Calculated properties

crystal; case; theory; remark; ⁶⁷Zn quadrupolar coupling constant C_Q [MHz]; ηQ
amorphous-phase InGaZnO4; "Zn atom (bonded to 4 O; to 5 O without the defect; 2.38 Å from the defect) at an O vacancy holding one H (charge -1; as H on metal; the missing O was bonded to 3 In and 1 Zn; nearest metals Zn at 1.5 Å, Zn at 1.7 Å, Zn at 1.8 Å, Zn at 2.4 Å and Zn at 3.2 Å)"; DFT (r2SCAN); "such values missed their lab check; a learned potential made the glass; metals trap two of the electrons, and in HSE06 such forms are almost never as stable as charge +1; includes a lasting rearrangement of the glass"; 26.8; 0.29